1. Sr2AuIn3 (Cm): G₀W₀@r2SCAN hot-electron lifetime at 2 eV (G0W0) 6.5 fs, electron IMFP at 2 eV (G0W0) 2.5 nm, electron IMFP at 5 eV (G0W0) 0.8 nm, G0W0 hole lifetime at 2 eV 3.7 fs, hole IMFP at 2 eV (G0W0) 2.3 nm
2. Y4MgCu (F-43m): G₀W₀@r2SCAN hot-electron lifetime at 2 eV (G0W0) 3.0 fs, electron IMFP at 2 eV (G0W0) 0.3 nm, electron IMFP at 5 eV (G0W0) 0.1 nm, G0W0 hole lifetime at 2 eV 1.7 fs, hole IMFP at 2 eV (G0W0) 0.4 nm
3. ZnSc4N3 (P63/mmc): G₀W₀@r2SCAN hot-electron lifetime at 2 eV (G0W0) 4.3 fs, electron IMFP at 2 eV (G0W0) 1.2 nm, electron IMFP at 5 eV (G0W0) 0.3 nm
4. Ta5N6 (P6_3/mcm): G₀W₀@r2SCAN hot-electron lifetime at 2 eV (G0W0) 3.9 fs, electron IMFP at 2 eV (G0W0) 1.0 nm, electron IMFP at 5 eV (G0W0) 0.6 nm, G0W0 hole lifetime at 2 eV 9.3 fs, hole IMFP at 2 eV (G0W0) 3.6 nm